First-principles data

Q: What does PBEsol give for the band of the O-H stretch of OH bonded to Hf and O (one mode per cell) at the reacting site after the step O-HfCl3* + H2O2 → O-HfCl2(OOH)* + HCl (earlier: HfCl4 binds at O-H and loses Cl as HCl) on alpha-cristobalite SiO2 (101) surface carrying 4.9 × 10¹⁴ single silanols/cm² (simulation cell of 1.6 nm²) (remark: not checked against measurements; the product may have lower forms; rough, from few k-points)?
A: The infrared intensity per cell, sum of the two in-plane polarizations is 10 km/mol.